| crystal | symmetry | functional | remark | result |
|---|---|---|---|---|
| P-3m1 TiTe2(0001) on Fm-3m Cu(111), fit 2 | - | r2SCAN+rVV10 | - | work of separation 1.25 J/m²; shortest distance across 2.52 Å; contact potential 0.143 eV |
| a-Al2O3 covered by W3Zr | - | r2SCAN with HSE06 band edges | a learned potential made the glass; doubtful | hole barrier 4.49 eV |
| I-42d CuAlS2(101) on P-4m2 AlInP2(100) [zincblende (110)] | - | r2SCAN+rVV10 | - | work of separation 1.12 J/m²; shortest distance across 2.18 Å; interface dipole 0.0124 eV |
| rock-salt ScBi | Fm-3m | r2SCAN | - | work of adhesion to MgO(001) by r2SCAN 0.37 J/m²; energy of the interface with MgO(001) by r2SCAN 1.24 J/m²; wetting ratio with MgO(001) by r2SCAN 0.36 |
| CrO2 (101) on a Ga2Te5 (121) substrate | - | r2SCAN+rVV10 with HSE06 band edges | this method failed a lab check: a barrier's change between two metals on one substrate | electron barrier 1.26 eV; hole barrier 0.238 eV |
| Ti5Si3 (10-10) on Si2N2O (110) | - | r2SCAN+rVV10 | - | shortest distance across 2.12 Å; interface dipole -0.537 eV |
| Cu3PSe4 (010)/Ca2PI (0001) interface | - | r2SCAN+rVV10 with HSE06 band edges | - | valence offset (film less substrate) 0.405 eV; conduction offset (film less substrate) -0.848 eV |
| Sn (100) on Nb2O5 (110) (B-type pentoxide structure) | - | r2SCAN+rVV10 with HSE06 band edges | - | electron barrier 1.00 eV |
| SnS2 (0001)/InN (11-20) interface, lattice match 3 | - | r2SCAN+rVV10 with HSE06 band edges | - | valence offset (film less substrate) -1.34 eV; conduction offset (film less substrate) 0.262 eV |
| VB (010) on Zr9S2 (001) | - | r2SCAN+rVV10 | - | work of separation 4.95 J/m²; shortest distance across 2.52 Å; contact potential -0.0331 eV |
| Cr (110) on LiF (001) (rock salt structure) | - | r2SCAN+rVV10 | - | spacing 2.49 Å |
| t-ZrO2 (100)/PdS (101) interface | - | r2SCAN+rVV10 with HSE06 band edges | - | valence offset (film less substrate) -1.58 eV; conduction offset (film less substrate) 3.23 eV |
| Im-3m Na(110) on Pbam Ti9Se2(100), fit 3 | - | r2SCAN+rVV10 | - | work of separation 1.24 J/m²; shortest distance across 3.06 Å; contact potential -0.948 eV |
| Nd2O2Te (103)/AlAs (110) interface | - | r2SCAN+rVV10 with HSE06 band edges | 4f levels left out | valence offset (film less substrate) 0.134 eV; conduction offset (film less substrate) 0.327 eV |
| CrO2 (100) on SrSe (100) | - | r2SCAN+rVV10 | this method failed a lab check: work of separation | work of separation 0.940 J/m² |
| bilayer with GeI2 on top of HgI2 | - | HSE06 with r2SCAN's spin-orbit shift | - | theoretical lower sheet's gap 2.56 eV; theoretical upper sheet's gap 2.66 eV |
| Rh (001) on WO3 (001) (monoclinic tungsten trioxide structure) | - | r2SCAN+rVV10 | this method failed a lab check: a work of adhesion's change between two substrates | work of separation 0.970 J/m²; work of adhesion (at most twice the metal's surface energy) 0.974 J/m²; contact angle 133 degrees |
| hexagonal NbN (10-12) on Tl2PtCl6 (100) | - | r2SCAN+rVV10 | this method failed a lab check: work of separation | work of separation 3.51 J/m² |
| I4/mmm Bi2O2Se(101) on Pmn21 Cu2MgSiS4(010) | - | r2SCAN+rVV10 | - | work of separation 0.434 J/m²; shortest distance across 2.09 Å; interface dipole -0.715 eV |
| ScNiBi (110) on TiO2 (100) (P4_2/mnm) | - | r2SCAN+rVV10 | - | work of separation 1.27 J/m²; shortest distance across 1.92 Å; interface dipole -1.31 eV |
| Pmmn CuTe(001) on Pbam Ca2SnO4(010) | - | r2SCAN+rVV10 | this method failed a lab check: work of separation | work of separation 0.432 J/m² |
| ilmenite-type CaSnO3 (10-14)/K3OI (100) interface | - | r2SCAN+rVV10 with HSE06 band edges | - | valence offset (film less substrate) -1.81 eV; conduction offset (film less substrate) 0.641 eV |
| interface of Zn0.375Cd0.625Se with Zn0.5625Cd0.4375S0.625Se0.1875Te0.1875 grown on InP(001) | - | HSE06 with spin–orbit coupling | - | electron barrier from the first layer into the second 0.256 eV; hole barrier from the first layer into the second -0.0283 eV; theoretical first layer's gap 1.62 eV; theoretical second layer's gap 1.85 eV |
| Zr5GaSn3 | P63/mcm | r2SCAN | - | work of adhesion to Cu(001) by r2SCAN 2.41 J/m² |
| TaNbO4 | I41 | r2SCAN | - | shear modulus 92 GPa; Young's modulus 244 GPa |
| bilayer with Sb2Te2Se on top of GeI2 | - | r2SCAN+rVV10 | - | binding energy 12.0 meV/Å²; spacing 3.74 Å; interface dipole 0.0514 eV |
| Mo (100)/single-layer ZrS2 contact | - | r2SCAN+rVV10 with HSE06 band edges | the sheet didn't stay whole; this method failed a lab check: a barrier's change between two contacts, against spectra | electron barrier 0.598 eV; hole barrier 1.39 eV |
| LiTa3O8 (010)/Ca2Si (100) interface, lattice match 3 | - | r2SCAN+rVV10 with HSE06 band edges | - | valence offset (film less substrate) -4.39 eV; conduction offset (film less substrate) -0.165 eV |
| CoB (210) on Cu (100) | - | r2SCAN+rVV10 | - | work of separation 3.44 J/m²; shortest distance across 2.01 Å; contact potential 0.822 eV |
| Au(111) on Li2CO3(001) (zabuyelite structure) | - | r2SCAN+rVV10 | this method failed a lab check: a work of adhesion's change between two substrates | work of separation 0.450 J/m²; work of adhesion (at most twice the metal's surface energy) 0.445 J/m²; contact angle 130 degrees |
| interface of Al0.1875Ga0.8125N with In0.0625Al0.1875Ga0.75N grown on Al0.1875Ga0.8125N(0001) | - | HSE06 with spin–orbit coupling | this method failed a lab check: barrier for holes | hole barrier from the first layer into the second -0.0892 eV |
| Y2Si2O7 (110) on LaSeF (10-10) | - | r2SCAN+rVV10 | - | work of separation 0.845 J/m²; shortest distance across 2.18 Å; interface dipole -0.0428 eV |